K2Sc2As2O (I4/mmm, No. 139) by r2SCAN meta-GGA (remark: doubtful: it includes the strain energy of another functional's geometry) → formation energy -1.74 eV/atom